LiVO₂ in #8 | r2SCAN+rVV10 | E_f: -2.57 eV per atom